{"formula": "intermetallic MnFePtNi", "sg": "Pmmm", "xc": "DFT (LDA)", "remark": "doubtful: it includes the strain energy of another functional's geometry", "heat of formation [eV atom⁻¹]": -0.08}
{"formula": "BaAgCuSb2 (barium silver copper antimonide)", "sg": "P4/nmm", "xc": "MS0", "heat of formation [eV atom⁻¹]": -0.59}
{"formula": "Au2Al2GeO6", "sg": "C2/m", "xc": "SOGGA11-X", "theoretical VBM–CBM gap [eV]": 3.80}
{"formula": "ordered Zr0.8Ti0.2O", "sg": "C2/m", "xc": "LAK", "theoretical VBM–CBM gap [eV]": 0.00}